Computed values

1. low-density amorphous structure of InGaZnO4 at 5.24 grams per cubic centimetre, O atom (bonded to 2 In and 1 Zn at 1.95 to 2.07 Å), quenched structure 1, no defects: DFT (r2SCAN) (remark: such values missed their lab check; a learned potential made the glass) ¹⁷O NMR quadrupolar coupling parameter C_Q 5.07 MHz, electric field gradient asymmetry parameter 0.42